DFT results

[MS0] tetragonal SrAuCuSi₂ (I-4m2), +1.6% uniaxial deformation along [001]: DOS within ~0.2 eV of EF = 0.294 states/eV per atom, elastic strain energy = 1.790 meV per atom, uniaxial normal stress (compression negative) = 2.198 GPa